Computed values

With PBEsol, we obtain for a 2D sheet of Pb1 Se1 an effective mass of electrons of 0.11 m₀.